{"compound": "monoclinic As2Te3", "system": "Pt(i) center", "method": "r2SCAN+rVV10 with HSE06 band edges", "remark": "a lower state may be missing; spin-orbit coupling matters here, and is left out; less sure for a partly filled d or f shell; a charge may not be stable; this method missed its lab check", "transition level above valence band (+4/+3) [eV]": 0.03, "transition level below conduction band (+4/+3) [eV]": 0.73, "transition level above valence band (+3/+2) [eV]": 0.20, "transition level below conduction band (+3/+2) [eV]": 0.57, "transition level above valence band (+2/0) [eV]": 0.20, "transition level below conduction band (+2/0) [eV]": 0.56}
{"compound": "GeSe2 with an amorphous structure", "system": "reaction Se-Se + CH3OH → Se-OCH3 + H-Se of one molecule with one Se-Se bond, at one 2.35 Å bond picked as typical, with the attacked Se bonded to 1 Se and 1 Ge, and the leaving Se to 1 Se and 1 Ge at an angle of 100° to the bond, with the molecule beside it, before it reacts", "method": "r2SCAN+rVV10", "remark": "a learned potential made the glass", "distance from the attacked Se to the leaving Se [Å]": 2.35, "distance from the attacked Se to the molecule's O [Å]": 4.20, "distance from the molecule's O to the transferred H [Å]": 0.98, "distance from the leaving Se to the transferred H [Å]": 3.90}
{"compound": "oxygen vacancy near the HfO2/GaN(0001) interface", "system": "0.8 Å into the amorphous HfO2 from interface 1, the Ga face, (0001), of GaN against HfO2, at a site bonded to 1 Ga + 2 Hf", "method": "r²SCAN", "remark": "one site in one model; includes a wider rearrangement of the stack; not converged with the cell's size; the same calculation in HSE06 missed its lab check", "effective correlation energy U (charge 0) [eV]": 2.16}
{"compound": "diffusion of the interstitial F along the Σ5 (310)[001] symmetric tilt grain boundary in fluorite CoSi2", "method": "GGA-PBEsol", "remark": "not checked against measurements; some host atoms leave their sites in the lowest form", "segregation energy from the same defect in bulk CoSi2 (negative if bound) [eV]": -1.29}
{"compound": "clean (111) surface of aluminum", "system": "F atom (bonded to 2 Al of the surface; one of 2 alike) of the adsorbed product of the step WF5* → WF4* + F* (earlier: WF6 dissociates at its bond to F), coverage 0.91 per nm²", "method": "PBEsol ΔSCF on r2SCAN+rVV10 geometries", "remark": "not checked against measurements; not fully relaxed in its magnetic state; may be in another magnetic state; the product may have lower forms", "core-level F 1s binding-energy shift (relative to F bonded to W in gaseous WF6, after adding the adsorbate-free surface's work function) [eV]": -3.30}
{"compound": "bare Ir(111)", "system": "surface Ir atom (bonded to 9 Ir, and to Zr of the adsorbate; level with the adsorbate-free surface's top heavy atom; one of 2 alike) beside intact adsorbed Zr(NEtMe)4, coverage 0.63 per nm²", "method": "RPBE ΔSCF on r2SCAN+rVV10 geometries", "remark": "its lab check passed, but had no case like this", "core-level Ir 4f7/2 binding energy (from the Fermi level, calibrated to one measured line) [eV]": 60.28, "core-level Ir 4f7/2 binding-energy shift (relative to the substrate's own line) [eV]": -0.53}
{"compound": "CO group replacing one S atom in a suspended 1T-SnS2 monolayer", "method": "r2SCAN+rVV10", "remark": "not checked against measurements", "formation energy when neutral (from graphite, O2 gas and α-S) [eV]": 0.87}
{"compound": "gas-phase ion-pair formation e⁻ + YPhCl2 → YCl2⁺ + Ph⁻ + e⁻", "method": "r2SCAN-D4//ωB97X-D3(BJ)", "remark": "not checked against measurements", "thermochemical threshold energy at 0 K [eV]": 8.92}
{"compound": "aqueous [Cr(C2H3O2)(OH)(H2O)4]⁺", "system": "octahedral, quartet, ligand bound by 1 carboxyl O; ligand, in any protonation state: acetate", "method": "ωB97M-V/SMD//B3LYP-D4 with no outer waters", "intrinsic atomic orbital charge on Cr [e]": 1.54, "intrinsic atomic orbital charge on the acetate ligand [e]": -0.57, "mean intrinsic atomic orbital charge per water ligand [e]": 0.15, "intrinsic atomic orbital charge on the hydroxide ligand [e]": -0.56, "intrinsic atomic orbital charge on the most positive H [e]": 0.444, "spin population on Cr": 2.91}
{"compound": "surface step SiCl4* → SiCl3* + Cl* on the Ni termination of δ-Ni2Si(100) (cell axes b < a < c) covered beforehand with 2.9 PF3 per nm²", "system": "1.05 nm² cell", "method": "optB88-vdW//rev-vdW-DF2", "remark": "the same calculation in rev-vdW-DF2 missed its lab check on clean surfaces' barriers; the layer rearranges into a higher form than its reference, and a lower one may exist; the saddle is mainly another motion than the bond's breaking; the clean surface's value is doubtful", "energy of the transition state less that on the clean surface, both relative to the gas [eV]": 0.20}
{"compound": "adsorbate-free wurtzite-type ZnO(10-10)", "system": "O atom (in C5H7O2; bonded to C, and to Zn of the surface; one of 2 alike) of reacted acetylacetone (enol) (split into C5H7O2 (on Zn) and H (on O)), coverage 0.75 per nm²", "method": "PBEsol ΔSCF on r2SCAN+rVV10 geometries", "remark": "not checked against measurements; other products may be lower", "core-level O 1s binding-energy shift (relative to O bonded to C in gaseous Hacac) [eV]": -0.41}
{"compound": "InGaZnO4 (R3m) containing 1.4×10²¹ cm⁻³ of Re_Ga defects (11.1% of Ga sites)", "system": "crystal with Ga and Zn in separate layers, periodic array of neutral dopants, at the undoped r2SCAN lattice, site symmetry m, no spin-orbit coupling", "method": "TASK on r2SCAN geometries", "remark": "not checked against measurements", "theoretical band gap of the undoped host [eV]": 2.671}
{"compound": "conversion of adsorbed HCOOH and adsorbed bromine into adsorbed HCOO and adsorbed HBr on W(110)", "method": "harmonic transition-state theory on RPBE//rev-vdW-DF2", "log10 of the forward rate constant in s⁻¹ (200 °C, per site at unit coverages)": 0.2, "log10 of the forward rate constant in s⁻¹ (300 °C, per site at unit coverages)": 2.6, "log10 of the forward rate constant in s⁻¹ (400 °C, per site at unit coverages)": 4.3, "log10 of the backward rate constant in s⁻¹ (300 °C, per site at unit coverages)": 12.2}
{"compound": "bare Pd(111)", "system": "C atom (bonded to H and 2 C, and to Pd of the surface) of intact adsorbed acetylacetone (enol), coverage 0.95 per nm²", "method": "PBEsol ΔSCF on r2SCAN+rVV10 geometries", "remark": "not checked against measurements", "core-level C 1s binding-energy shift (relative to C bonded to H and 2 C in gaseous Hacac, after adding the adsorbate-free surface's work function) [eV]": -0.63}
{"compound": "the reaction HI* → H* + I* on Ru(0001) precovered with 1.3 hfac per nm²", "system": "1.59 nm² cell, hfac: hexafluoroacetylacetonate", "method": "RPBE//rev-vdW-DF2", "remark": "any barrier to entering the layer is left out; the saddle is mainly another motion than the bond's breaking", "energy of the transition state relative to the gas-phase reactant [eV]": -0.14}
{"compound": "CdTe", "system": "V(Cd) center, in its lowest form at each charge", "method": "r²SCAN", "remark": "not checked against measurements", "lowest principal value of the elastic dipole (positive if it expands the crystal) (charge 0) [eV]": -5.3, "middle principal value of the elastic dipole (positive if it expands the crystal) (charge 0) [eV]": -1.5, "highest principal value of the elastic dipole (positive if it expands the crystal) (charge 0) [eV]": 0.0}